At the sX-LDA level, BiPb$_2$Sr (P4/mmm) (ε$_{biax}$ = +1.6% in the (110) plane, all other strains zero) shows a ⟨v$_F$⟩ of 6.469 10⁵ m/s. At the rev-vdW-DF2 level, SnCuMg$_2$ (F-43m) (remark: doubtful) shows a ⟨v$_F$⟩ of 10.18 10⁵ m/s. At the HSE06 level, PtRh$_2$Zn (I4/mmm) shows a ⟨v$_F$⟩ of 3.017 10⁵ m/s. According to r2SCAN, InGaAs2 (Pmm2) (remark: doubtful) has a ⟨v$_F$⟩ of 10.74 10⁵ m/s. At the PBEsol level, Nb2MnRu (Fm-3m) shows a ⟨v$_F$⟩ of 3.061 10⁵ m/s, a Hill-averaged shear modulus G$_H$ of 68.42 GPa, a Hill Young's modulus E$_H$ of 188.0 GPa, an elastic constant C$_{11}$ of 336.4 GPa, an elastic constant C$_{12}$ of 204.0 GPa and an elastic constant C$_{44}$ of 69.95 GPa. At the PBEsol level, ordered W$_{0.75}$Mo$_{0.25}$ (Fm-3m) shows a ⟨v$_F$⟩ of 5.606 10⁵ m/s, a Drude plasma energy ħω_p averaged over directions of 7.554 eV and an orientationally averaged ρλ figure of merit of 7.994 10⁻¹⁶ Ω m². According to HSE06, CuTi$_3$ (P4/mmm) (remark: doubtful) has a ⟨v$_F$⟩ of 3.545 10⁵ m/s. According to PBEsol, InZn$_2$Ca (P4/mmm) (remark: doubtful) has a ⟨v$_F$⟩ of 7.902 10⁵ m/s. According to AM05, CuAuBa$_2$ (Fm-3m) (remark: doubtful) has a ⟨v$_F$⟩ of 4.635 10⁵ m/s. At the r2SCAN-L level, IrPt (Pmma) (on the lattice of CoPt) (remark: doubtful) shows a ⟨v$_F$⟩ of 3.234 10⁵ m/s. According to HSE06, TiNbGaAl (Pmmm) (+2% biaxial strain in the (100) plane) has a ⟨v$_F$⟩ of 6.119 10⁵ m/s, a strain energy of 4.420 meV atom⁻¹ and an average in-plane stress (σ$_{xx}$ + σ$_{yy}$)/2 (tensile > 0) of 1.981 GPa. At the PBEsol level, AgCuSn (I4mm) (remark: doubtful) shows a ⟨v$_F$⟩ of 10.50 10⁵ m/s. According to r2SCAN, AuZn2Ga (R3m) (remark: doubtful) has a ⟨v$_F$⟩ of 12.23 10⁵ m/s. According to r2SCAN+rVV10, NiRuSc$_2$ (P4/mmm) (pressurized to 10 GPa) (remark: doubtful) has a ⟨v$_F$⟩ of 4.281 10⁵ m/s. According to WC, RhPt (Pmmn) (remark: doubtful) has a ⟨v$_F$⟩ of 3.241 10⁵ m/s. At the optB88-vdW level, LaBr2 (R3m) (+2.4% biaxial strain in the (0001) plane) shows a ⟨v$_F$⟩ of 0.912 10⁵ m/s, a strain energy of 6.032 meV atom⁻¹ and an average in-plane stress (σ$_{xx}$ + σ$_{yy}$)/2 (tensile > 0) of 1.193 GPa.